Simulation summary

Calculations on GaRu2Mn in R-3m (-0.75% biaxial strain in the (10-10) plane) with GGA-PBEsol yield a near-Fermi-level density of states (DOS, window half-width ≈ 0.4 eV) of 0.450 states/eV per atom, a largest on-site spin moment of 2.497 Bohr magnetons, an energy difference ΔE with respect to the unstrained lattice of 2.256 meV/atom and a half-trace of the in-plane stress tensor (compression negative) of -3.796 GPa.
With BEEF-vdW, we obtain for Pt5Mo3 in Pbam a near-Fermi-level density of states (DOS, window half-width ≈ 0.4 eV) of 1.083 states/eV per atom and an energy per atom referenced to the P4/mmm structure of 94.66 meV/atom.